Computed values

Li3P7 in R3c by r²SCAN => mass density 1.77 g/cm³, decomposition energy (negative if stable) 69 meV/atom, E_coh 3.21 eV/atom